Computed values

| Crystal | Space group | Case | Functional | Result |
|---|---|---|---|---|
| ordered Hf₀.₅Zr₀.₅SSe | P3̄m1 | -2% (0001) biaxial strain | PET-OMAD-S+D3(BJ) (machine-learned potential) | elastic strain energy 7.120 meV per atom; mean in-plane stress σ_∥ (positive = tensile) -2.812 GPa |
| LaYO₃ (lanthanum yttrium oxide) | P3m1 | - | DFT-PBE | volume 15.3 Å³ per atom |